| Compound | Space group | System | Functional | Volume [Å^3/atom] |
|---|---|---|---|---|
| CoCu4Al7 | Cmm2 | at 4 GPa | DFT (LDA) | 13.0 |
| Cr₂Al₉ | P2₁/c, #14 | - | DFT (PBEsol) | 15.1 |
| Nb₃Mo₂Cu₂ | R3m, #160 | under 1.5 GPa pressure | DFT (r2SCAN) | 15.8 |
| NaYIn₂Br₆ | R3, #146 | - | DFT (PBEsol) | 33.4 |
| Ti₃SbO₂ | P3̄m1, #164 | under 12 GPa pressure | SOGGA11 | 12.4 |
| Au₃Ni₄In₂ | C2/m, #12 | (001) biaxial strain, ε = -2% | DFT (r2SCAN) | 14.6 |
| LaIr₂Sn₂ | I4/mmm, #139 | - | rev-vdW-DF2 | 22.7 |
| MgZrRhIn | F4̄3m, #216 | - | HSEsol | 17.4 |